Simulation summary

crystal, space group, system, method, remark, result
monoclinic hafnium(IV) oxide, -, "nearest-neighbor Mg_{Hf}–N_{O} pair, charge +2, at a 3-fold site of O, C1 symmetry, atom: the defect's N, with 2 O, 1 Mg and 1 Hf as neighbours", r2SCAN, -, "on-site force constant (stiffest axis, with all other atoms held) 42.7 eV/Å²; on-site force constant (middle axis, with all other atoms held) 25.1 eV/Å²; on-site force constant (softest axis, with all other atoms held) 6.91 eV/Å²"
4H-carborundum, "P6₃mc, #186", "nearest-neighbor C_{Si}–Oᵢ pair, 4H polytype, charge 0, C1 symmetry, atom: the defect's O, with 1 C and 2 Si as neighbours", r2SCAN, -, "on-site force constant (stiffest axis, with all other atoms held) 60.9 eV/Å²; on-site force constant (middle axis, with all other atoms held) 13.5 eV/Å²; on-site force constant (softest axis, with all other atoms held) 5.56 eV/Å²"
diamond cubic elemental silicon, "Fd3̄m, #227", "nearest-neighbor B_{Si}–Niᵢ pair, charge -1, C3v symmetry, atom: the defect's B, with 1 Ni and 4 Si as neighbours", r2SCAN, further local modes may be missing, "on-site force constant (stiffest axis, with all other atoms held) 20.8 eV/Å²; on-site force constant (middle axis, with all other atoms held) 7.88 eV/Å²; on-site force constant (softest axis, with all other atoms held) 7.87 eV/Å²"
alpha-quartz silicon(IV) oxide, "P3₂21, #154", "nearest-neighbor S_{O}–Hᵢ pair, charge +1, C1 symmetry, atom: the defect's H, with 1 S as neighbours", r2SCAN, -, "on-site force constant (stiffest axis, with all other atoms held) 21.1 eV/Å²; on-site force constant (middle axis, with all other atoms held) 2.66 eV/Å²; on-site force constant (softest axis, with all other atoms held) 1.88 eV/Å²; harmonic zero-point energy with H less that with D 70 meV"
theta-aluminum(III) oxide, "C2/m, #12", "nearest-neighbor Vac_{O}–Hᵢ pair, charge -1, at a 3-fold site of O, Cs symmetry, atom: the defect's H, with 2 Al as neighbours", r2SCAN, -, "on-site force constant (stiffest axis, with all other atoms held) 16.8 eV/Å²; on-site force constant (middle axis, with all other atoms held) 10.2 eV/Å²; on-site force constant (softest axis, with all other atoms held) 4.85 eV/Å²; harmonic zero-point energy with H less that with D 88 meV"